Calculated properties

A surface Ta atom (bonded to 3 N, and to 2 O and Cl of the adsorbate; level with the adsorbate-free surface's top heavy atom) beside reacted MoO2Cl2 (split into ClMo (on Ta), 2 × O (on Ta) and Cl (on Ta)) on bare θ-TaN(0001), ending in Ta (surface concentration Γ = 1.12 nm⁻²) was studied in r²SCAN ΔSCF on r²SCAN+rVV10 geometries (remark: its lab check passed, but had no case like this; the surface is metastable, as it has a lower form; other products may be lower), where its core-level Ta 4f7/2 binding-energy shift (relative to the substrate's own line) equals -0.05 eV, its initial-state part of the Ta 4f7/2 shift (relative to the substrate's own line) equals 0.19 eV and its final-state (screening) part of the Ta 4f7/2 shift (relative to the substrate's own line) equals -0.24 eV.